Simulation summary

formula  system  theory  remark  C 1s ΔBE relative to C bound to 3 H and C in gas-phase DMAI [eV]
a-SiO<sub>2</sub> with CH<sub>3</sub> bonded to surface Si at 4.1 groups/nm²  C atom (bonded to 3 H and C; C-C 1.50 Å) of intact adsorbed AlMe2(OiPr), adsorbed at an areal density of 0.69/nm²  PBEsol ΔSCF on r2SCAN+rVV10 geometries  not checked against measurements; one small patch, and a learned potential made the glass  -0.97